r²SCAN run on HfTe4 in P21/m finished: volume = 35.5 Å³/atom
HSE06+D3 run on ErOBr in P4/nmm finished: energy of formation = -3.19 eV/atom
vdW-DF-cx run on Ba4InO in Cmcm (remark: the magnetic order is undecided) finished: net moment = 0.18 μB/atom
r²SCAN run on MgCd2Se2S in Cmc21 finished: lattice thermal conductivity in its best direction at 300 K by the Boltzmann equation in r2SCAN = 4.89 W/(m K)
HSE run on BaSr2Ti2O7 in I4/mmm finished: calculated least direct gap = 3.57 eV, calculated band gap with spin-orbit coupling = 3.38 eV, density = 5.46 g/cm³, energy above competing phases = 12 meV/atom
AMSET without the carriers' screening of phonons (r2SCAN's bands fitted to HSE06's, with spin-orbit coupling) run on Sc2GeTe4 in C2/m finished: mobility of electrons at 300 K by AMSET = 86 cm²/(V s), peak power factor with electrons at 300 K by AMSET = 16.7 μW/(cm K²), Seebeck coefficient with 10¹⁹ electrons per cm³ at 300 K by AMSET = -269 μV/K, peak figure of merit with electrons at 300 K for an assumed lattice = 0.32, mobility of electrons at 300 K by AMSET along the second-best axis = 72 cm²/(V s), rate at which polar phonons scatter electrons in the pure crystal at 300 K = 60.8 per ps
r²SCAN run on Sc2AsSe in Imma finished: shear modulus = 60 GPa, Young's modulus = 146 GPa
HSE run on CsRb2Ho(PO4)2 in P-3m1 (remark: 4f levels left out) finished: calculated band gap = 6.76 eV
HSE run on stannite-type Ag2ZnSnS4 finished: volume = 23.2 Å³/atom
r2SCAN+rVV10 run on Sr2PrInSe5 in Cmc21 finished: density = 5.39 g/cm³, energy above competing phases = 28 meV/atom
HSE run on LiSrLaF6 in P-6 finished: calculated band gap = 9.47 eV
DD-r2SCANH with spin-orbit coupling run on AcAgSe2 in P21/c finished: calculated band gap = 1.99 eV